Computed values

Formula  Space group  Theory  Result
SrLa2O4  Fd-3m  Boltzmann equation in the hybrid HSE06  ratio of coherences' conductivity κ_C to total lattice thermal conductivity at 300 K (Boltzmann equation, HSE06) 4.54 %; κ_L anisotropy (max/min) at 300 K from the HSE06 phonon BTE 1.00; min. principal κ_L (300 K, BTE, HSE06) 7.83 W/(m K); average fractional linewidth Γ/ω at T = 300 K from the HSE06 phonon BTE 2.86 %; average κ_L at 300 K (HSE06, BTE) 7.83 W/(m K); orientation-averaged phonon thermal conductivity at 300 K for a crystallite size of 20 nm, calculated with the HSE06 hybrid functional 2.28 W/(m K)
BMgO4Sc  Pnma  Boltzmann equation in the hybrid HSE06  ratio of coherences' conductivity κ_C to total lattice thermal conductivity at 300 K (Boltzmann equation, HSE06) 12.80 %; mean phonon Γ/ω (HSE06, 300 K) 3.1 %; average κ_L at 300 K (HSE06, BTE) 5.26 W/(m K)
zinc beryllium telluride ZnBeTe2  P-4m2  Boltzmann equation in the hybrid HSE06  ratio of coherences' conductivity κ_C to total lattice thermal conductivity at 300 K (Boltzmann equation, HSE06) 0.20 %; κ_L anisotropy (max/min) at 300 K from the HSE06 phonon BTE 1.20; min. principal κ_L (300 K, BTE, HSE06) 18.02 W/(m K); average fractional linewidth Γ/ω at T = 300 K from the HSE06 phonon BTE 0.50 %; HSE06 lattice thermal conductivity κ_lat at 300 K, averaged over x, y and z 20.4 W/(m K)
ilmenite-type cadmium metagermanate  -  Boltzmann equation in the hybrid HSE06  ratio of coherences' conductivity κ_C to total lattice thermal conductivity at 300 K (Boltzmann equation, HSE06) 3.95 %; κ_L anisotropy (max/min) at 300 K from the HSE06 phonon BTE 1.39; min. principal κ_L (300 K, BTE, HSE06) 6.56 W/(m K); mean phonon Γ/ω (HSE06, 300 K) 1.8 %; HSE06 lattice thermal conductivity κ_lat at 300 K, averaged over x, y and z 8.26 W/(m K)
dolomite-type B2O6SnSr  -  Boltzmann equation in the hybrid HSE06  ratio of coherences' conductivity κ_C to total lattice thermal conductivity at 300 K (Boltzmann equation, HSE06) 2.81 %; κ_L anisotropy (max/min) at 300 K from the HSE06 phonon BTE 1.66; min. principal κ_L (300 K, BTE, HSE06) 5.39 W/(m K); average fractional linewidth Γ/ω at T = 300 K from the HSE06 phonon BTE 1.39 %; HSE06 lattice thermal conductivity κ_lat at 300 K, averaged over x, y and z 7.75 W/(m K)
AgPRbS3  C2/m  Boltzmann equation in the hybrid HSE06  ratio of coherences' conductivity κ_C to total lattice thermal conductivity at 300 K (Boltzmann equation, HSE06) 29.73 %; κ_L anisotropy (max/min) at 300 K from the HSE06 phonon BTE 3.56; min. principal κ_L (300 K, BTE, HSE06) 0.22 W/(m K); average fractional linewidth Γ/ω at T = 300 K from the HSE06 phonon BTE 7.49 %; HSE06 lattice thermal conductivity κ_lat at 300 K, averaged over x, y and z 0.431 W/(m K)
barium arsenide BaAs2  Pc  Boltzmann equation in the hybrid HSE06  ratio of coherences' conductivity κ_C to total lattice thermal conductivity at 300 K (Boltzmann equation, HSE06) 49.00 %; κ_L anisotropy (max/min) at 300 K from the HSE06 phonon BTE 1.39; min. principal κ_L (300 K, BTE, HSE06) 0.31 W/(m K); average fractional linewidth Γ/ω at T = 300 K from the HSE06 phonon BTE 6.00 %; HSE06 lattice thermal conductivity κ_lat at 300 K, averaged over x, y and z 0.40 W/(m K)
lithium niobium nitride LiNbN2  Pnma  Boltzmann equation in the hybrid HSE06  ratio of coherences' conductivity κ_C to total lattice thermal conductivity at 300 K (Boltzmann equation, HSE06) 4.74 %; lattice thermal conductivity anisotropy κ_max/κ_min at 300 K (HSE06) 1.99; HSE06 lattice thermal conductivity along the least conductive direction at 300 K 6.63 W/(m K); mean phonon Γ/ω (HSE06, 300 K) 2.3 %; average κ_L at 300 K (HSE06, BTE) 9.09 W/(m K)